Simulation summary

A Zn atom (neighbours O at 1.95, 1.96, 2.00 and 2.14 Å; H at 1.67 Å; nearest metal Zn at 2.82 Å; 1.67 Å from the defect) at interstitial H (charge 0; as H on metal; nearest metals Zn at 1.7 Å, In at 2.2 Å, Zn at 2.4 Å, Zn at 2.6 Å and Zn at 3.2 Å) in amorphous indium gallium zinc oxide with an atomic ratio of In:Ga:Zn = 1:1:2 was studied in LAK on r2SCAN geometries (remark: a learned potential made the glass; the structure isn't a minimum in HSE06; the isotropic part lacks core polarization; this form is never the stable one in HSE06), where its isotropic ⁶⁷Zn hyperfine coupling equals -48.3 MHz, its principal ⁶⁷Zn hyperfine value (smallest in size) equals -30.8 MHz, its principal ⁶⁷Zn hyperfine value (middle in size) equals -41.2 MHz and its principal ⁶⁷Zn hyperfine value (largest in size) equals -72.7 MHz.